Task: estimate the r2SCAN result for Hf3OZn (Cmcm).
Answer: calculated density 12.67 g/cm3, average nearest-neighbour interatomic distance 2.359 Å, a-axis lattice constant 3.352 Å, b-axis lattice constant 11.05 Å, c-axis length 8.730 Å and average distance from Hf to its 2 nearest neighbors 2.261 Å